| crystal | system | theory | remark | result |
|---|---|---|---|---|
| amorphous Si₃N₄ film surface with NH₂ and NH site densities of 4.3 and 4.3 nm⁻², respectively | reaction [C5H7O2]* + Ru(PhEt)(Et-chd) → [C5H7O2]Ru(PhEt)* + Et-chd (Ru(PhEt)(Et-chd) = (1-ethyl-1,4-cyclohexadiene)(ethylbenzene)ruthenium) at a full inhibitor layer of acetylacetone (enol) (bound by Hacac + NH2* → C5H7O2* + NH3; 3.4 per nm²), 1.16 nm² cell, gas at 10 Pa | transition-state theory on optB88-vdW//r2SCAN+rVV10 | not checked against measurements; crowded by its periodic images; from a constrained structure, not a true saddle; its edge-sharing tetrahedra may be unusually reactive; one patch of a glass that a learned potential made; the products lie above the transition state; the slab has a lower form; with estimated vibrations | log10 of the net rate per site in s⁻¹ at 150 °C, ignoring competing reactions -19.4; log10 of the net rate per site in s⁻¹ at 250 °C, ignoring competing reactions -14.9; log10 of the net rate per site in s⁻¹ at 350 °C, ignoring competing reactions -11.8 |
| clean (110)-oriented NiAl surface | reaction HfCp(NMe2)3 → Hf(C5H5)(NMe2)2* + NMe2* (HfCp(NMe2)3 = (cyclopentadienyl)tris(dimethylamido)hafnium), 0.92 nm² cell, gas at 10 Pa | transition-state theory on rev-vdW-DF2//r2SCAN+rVV10 | this method missed its lab check on sticking probabilities; crowded by its periodic images; the product can fall back, so it assumes a further step that takes 1 s; the saddle may be that of another motion | log10 of the net rate per site in s⁻¹ at 150 °C, ignoring competing reactions -9.5; log10 of the net rate per site in s⁻¹ at 250 °C, ignoring competing reactions -11.3; log10 of the net rate per site in s⁻¹ at 350 °C, ignoring competing reactions -12.5; log10 of the net rate per site in s⁻¹ at 450 °C, ignoring competing reactions -13.4 |
| clean copper (111) surface | reaction [C6H6N]* + Ir(MeCp)(chd) → MeCp* + [C6H6N]Ir(chd) (Ir(MeCp)(chd) = (1,3-cyclohexadiene)(methylcyclopentadienyl)iridium) at a full inhibitor layer of aniline (bound by aniline → C6H6N* + ½ H2; 5.4 per nm²), 1.48 nm² cell, gas at 10 Pa | transition-state theory on rev-vdW-DF2//r2SCAN+rVV10 | not checked against measurements; a surface atom is drawn up, over an unknown barrier; an inhibitor lifts off the surface, over an unknown barrier; from a constrained structure, not a true saddle; the final products' energy is unknown; with estimated vibrations | log10 of the net rate per site in s⁻¹ at 150 °C, ignoring competing reactions -34.5; log10 of the net rate per site in s⁻¹ at 250 °C, ignoring competing reactions -28.0; log10 of the net rate per site in s⁻¹ at 350 °C, ignoring competing reactions -23.6 |
| clean (100)-oriented TiN surface | reaction Mo(CO)6 → Mo(CO)5* + CO* at a full inhibitor layer of aniline (bound by aniline → C6H6N* + ½ H2; 4.5 per nm²), less one molecule per cell,, 1.78 nm² cell, gas at 10 Pa | transition-state theory on rev-vdW-DF2//r2SCAN+rVV10 | not checked against measurements; its electronic state is in doubt; the product can fall back, so it assumes a further step that takes 1 s; with estimated vibrations | log10 of the net rate per site in s⁻¹ at 150 °C, ignoring competing reactions -22.9; log10 of the net rate per site in s⁻¹ at 250 °C, ignoring competing reactions -21.5; log10 of the net rate per site in s⁻¹ at 350 °C, ignoring competing reactions -20.6 |
| clean ruthenium (0001) surface | reaction Ru(tmm)(CO)3 → Ru(tmm)(CO)3* (between the inhibitors; Ru(tmm)(CO)3 = tricarbonyl(trimethylenemethane)ruthenium) at a full inhibitor layer of FC6H4NH2 (bound by FC6H4NH2 → C6H5NF* + ½ H2; 2.5 per nm²), less one molecule per cell,, 1.57 nm² cell, gas at 10 Pa | transition-state theory on r2SCAN+rVV10 | not checked against measurements; from a constrained structure, not a true saddle; the top may be a constrained point on the way into the layer; with estimated vibrations | log10 of the net rate per site in s⁻¹ at 150 °C, ignoring competing reactions -0.4; log10 of the net rate per site in s⁻¹ at 250 °C, ignoring competing reactions -0.6; log10 of the net rate per site in s⁻¹ at 350 °C, ignoring competing reactions -0.8 |
| amorphous HfO₂ (6.7 OH per nm²) that has undergone O-H* + WF₆ → O-WF₅* + HF | reaction WF5* + H2 → WHF4* + HF, 1.19 nm² cell, gas at 10 Pa | transition-state theory on HSE06-D3(BJ)//r2SCAN+rVV10 | not checked against measurements; one patch of a glass that a learned potential made; the precursor's own reaction is doubtful | log10 of the net rate per site in s⁻¹ at 150 °C, ignoring competing reactions -17.0; log10 of the net rate per site in s⁻¹ at 250 °C, ignoring competing reactions -13.4; log10 of the net rate per site in s⁻¹ at 350 °C, ignoring competing reactions -10.9; log10 of the net rate per site in s⁻¹ at 450 °C, ignoring competing reactions -9.1 |
| pristine tetragonal W₂N(001) adopting the β-Mo₂N structure | reaction Hf(NMe2)4 → C8H23HfN4* + H* (by C-H scission, on the surface's metal atoms; Hf(NMe2)4 = tetrakis(dimethylamido)hafnium), 1.46 nm² cell, gas at 10 Pa | transition-state theory on rev-vdW-DF2//r2SCAN+rVV10 | this method missed its lab check on sticking probabilities; its electronic state is in doubt; the slab has a lower form | log10 of the net rate per site in s⁻¹ at 150 °C, ignoring competing reactions 4.1; log10 of the net rate per site in s⁻¹ at 250 °C, ignoring competing reactions 4.1; log10 of the net rate per site in s⁻¹ at 350 °C, ignoring competing reactions 4.0; log10 of the net rate per site in s⁻¹ at 450 °C, ignoring competing reactions 4.0 |
| clean tungsten (110) surface | reaction Hf(NMe2)4 → C8H23HfN4* + H* (by C-H scission; Hf(NMe2)4 = tetrakis(dimethylamido)hafnium) at a full inhibitor layer of butylsilane (bound by SiH3(nBu) → SiC4H11* + ½ H2; 4.7 per nm²), 1.48 nm² cell, gas at 10 Pa | transition-state theory on rev-vdW-DF2//r2SCAN+rVV10 | not checked against measurements; a product has no bond to the surface, and might desorb; assumes that the H is carried off; with estimated vibrations | log10 of the net rate per site in s⁻¹ at 150 °C, ignoring competing reactions -33.1; log10 of the net rate per site in s⁻¹ at 250 °C, ignoring competing reactions -28.1; log10 of the net rate per site in s⁻¹ at 350 °C, ignoring competing reactions -24.6 |
| amorphous MoO₃ with an OH density of 4.1 nm⁻², as a model of native Mo oxide | reaction C4H10O3P* + H2 → BuPO3H2 + H* at a full inhibitor layer of butylphosphonic acid (bound by BuPO3H2 + OH* → PC4H10O3* + H2O; 3.4 per nm²), 1.46 nm² cell, gas at 10 Pa | transition-state theory on optB88-vdW//r2SCAN+rVV10 | r2SCAN+rVV10 missed its lab check on layers' densities and losses; an upper limit; from a constrained structure, not a true saddle; one patch of a glass that a learned potential made; the reference surface relaxed to a lower form; with estimated vibrations | log10 of the net rate per site in s⁻¹ at 150 °C, ignoring competing reactions -16.5; log10 of the net rate per site in s⁻¹ at 250 °C, ignoring competing reactions -11.3; log10 of the net rate per site in s⁻¹ at 350 °C, ignoring competing reactions -8.2; log10 of the net rate per site in s⁻¹ at 450 °C, ignoring competing reactions -6.2 |
| amorphous Al2O3 with 7.2 OH per nm² | reaction O-H* + MoO2Cl2 → O-MoO2Cl* + HCl at a full inhibitor layer of (dimethylamino)dimethyl(3,3,3-trifluoropropyl)silane (bound by SiMe2(C2H4CF3)(NMe2) + H* → SiC5H10F3* + C2H7N; 1.8 per nm²), 1.11 nm² cell, gas at 10 Pa | transition-state theory on HSE06-D3(BJ)//r2SCAN+rVV10 | not checked against measurements; from a constrained structure, not a true saddle; one patch of a glass that a learned potential made; the separated products may be too high; the slab has a lower form; with estimated vibrations | log10 of the net rate per site in s⁻¹ at 250 °C, ignoring competing reactions -5.4; log10 of the net rate per site in s⁻¹ at 400 °C, ignoring competing reactions -4.6; log10 of the net rate per site in s⁻¹ at 550 °C, ignoring competing reactions -4.1 |
| OH-terminated disordered RuO₂ layer on Ru(0001) at 3.8 OH/nm², modelling native ruthenium oxide | reaction O-H* + Hf(NMe2)4 → O-Hf(NMe2)3* + HNMe2 (Hf(NMe2)4 = tetrakis(dimethylamido)hafnium) at a full inhibitor layer of bis(dimethylamino)dimethylsilane (bound by SiMe2(NMe2)2 + H* → SiC4H12N* + C2H7N; 1.9 per nm²), less one molecule per cell,, 1.57 nm² cell, gas at 10 Pa | transition-state theory on rev-vdW-DF2//r2SCAN+rVV10 | not checked against measurements; from a constrained structure, not a true saddle; its electronic state is in doubt; one patch of a glass that a learned potential made; the products lie above the transition state; with estimated vibrations | log10 of the net rate per site in s⁻¹ at 150 °C, ignoring competing reactions 4.1; log10 of the net rate per site in s⁻¹ at 250 °C, ignoring competing reactions 4.1; log10 of the net rate per site in s⁻¹ at 350 °C, ignoring competing reactions 4.0 |
| OH-terminated α-cristobalite SiO₂(101) (single silanols, 4.9 OH/nm²) | reaction O-H* + Ru(tmm)(CO)3 → O-Ru(CO)3(tmm·H)* (Ru(tmm)(CO)3 = tricarbonyl(trimethylenemethane)ruthenium), 1.63 nm² cell, gas at 10 Pa | transition-state theory on HSE06-D3(BJ)//r2SCAN+rVV10 | r2SCAN+rVV10 missed its lab check on sticking probabilities; the product can fall back, so it assumes a further step that takes 1 s; the saddle may be that of another motion | log10 of the net rate per site in s⁻¹ at 150 °C, ignoring competing reactions -8.4; log10 of the net rate per site in s⁻¹ at 250 °C, ignoring competing reactions -8.7; log10 of the net rate per site in s⁻¹ at 350 °C, ignoring competing reactions -9.5; log10 of the net rate per site in s⁻¹ at 450 °C, ignoring competing reactions -10.1 |